## P-31m Ta2N(0001) on Fm-3m Ir(111)
r2SCAN+rVV10 results
work of separation W$_{sep}$: 6.90 J m-2
shortest interfacial contact distance: 2.48 Å
ΔΦ (Ta$_2$N relative to Ir): -0.75 eV

## TaTe$_4$(100) with a TiAlN$_2$(110) [rock salt (100)] overlayer
r2SCAN+rVV10 results
work of separation W$_{sep}$: 0.96 J m-2
shortest interfacial contact distance: 2.69 Å
ΔΦ (TiAlN$_2$ relative to TaTe$_4$): -2.26 eV

## rhombohedral oxyfluoride-type YOF(0001) covered by Pd(111)
r2SCAN+rVV10 results
remark: this method failed a lab check: a work of adhesion's change between two substrates
work of separation W$_{sep}$: 0.60 J m-2
min(W$_{sep}$, 2γ_metal): 0.60 J m-2
angle of contact: 133 °

## CuAlSe$_2$(110) with an YScO$_3$(100) overlayer
r2SCAN+rVV10 results
work of separation W$_{sep}$: 1.41 J m-2
shortest interfacial contact distance: 1.76 Å
interface dipole Δ: -1.55 eV

## CoSi(100) with an Ag(100) overlayer
r2SCAN+rVV10 results
work of separation W$_{sep}$: 2.18 J m-2
shortest interfacial contact distance: 2.45 Å
ΔΦ (Ag relative to CoSi): -0.33 eV

## Ba$_2$Bi$_2$O$_5$(10$\bar{1}$) with a Mo(111) overlayer
r2SCAN+rVV10 results
remark: this method failed a lab check: work of separation
work of separation W$_{sep}$: 2.36 J m-2

## GaP(110) with a Sc$_2$S$_3$(001) overlayer
r2SCAN+rVV10 results
work of separation W$_{sep}$: 1.21 J m-2
shortest interfacial contact distance: 2.37 Å
interface dipole Δ: -0.78 eV

## Ru(0001) on Mo-ended Mo3Si(001) (A15 structure)
r2SCAN+rVV10 results
remark: this method failed its lab check
work of separation W$_{sep}$: 4.27 J m-2
min(W$_{sep}$, 2γ_metal): 4.27 J m-2
angle of contact: 71 °

## CuAlTe$_2$(001) with a Mg$_3$NF$_3$(100) overlayer
r2SCAN+rVV10 results
work of separation W$_{sep}$: 0.30 J m-2
shortest interfacial contact distance: 2.83 Å
interface dipole Δ: -1.07 eV

## SnSb$_2$Te$_4$(0001) with a Ca$_2$Si(100) overlayer
r2SCAN+rVV10 results
work of separation W$_{sep}$: 0.99 J m-2
shortest interfacial contact distance: 2.53 Å
interface dipole Δ: -1.72 eV

## CaTi$_2$O$_4$(001) with a HoTe(100) overlayer
r2SCAN+rVV10 results
work of separation W$_{sep}$: 1.17 J m-2
shortest interfacial contact distance: 2.15 Å
ΔΦ (HoTe relative to CaTi$_2$O$_4$): 0.54 eV

## C2/m NbSb2(20-1) on P6/mmm SrAg5(10-10)
r2SCAN+rVV10 results
work of separation W$_{sep}$: 1.74 J m-2
shortest interfacial contact distance: 2.88 Å
ΔΦ (NbSb$_2$ relative to SrAg$_5$): 1.78 eV

## P-31m CaSb2O6(11-20) on Pnma Ca2Sn(100)
r2SCAN+rVV10 results
work of separation W$_{sep}$: 3.18 J m-2
shortest interfacial contact distance: 2.11 Å
interface dipole Δ: 2.84 eV

## NdSF(001) with a monoclinic Al$_2$O$_3$(100) overlayer
r2SCAN+rVV10 results
work of separation W$_{sep}$: 0.33 J m-2
shortest interfacial contact distance: 3.04 Å
interface dipole Δ: 0.29 eV

## Pm-3n Nb3Sn(100) on Pa-3 PdAs2(100)
r2SCAN+rVV10 results
work of separation W$_{sep}$: 2.98 J m-2
shortest interfacial contact distance: 2.54 Å
ΔΦ (Nb$_3$Sn relative to PdAs$_2$): -1.48 eV

## YOF(0001) with a Si$_2$N$_2$O(010) overlayer
r2SCAN+rVV10 results
work of separation W$_{sep}$: 1.36 J m-2
shortest interfacial contact distance: 1.66 Å
interface dipole Δ: 1.87 eV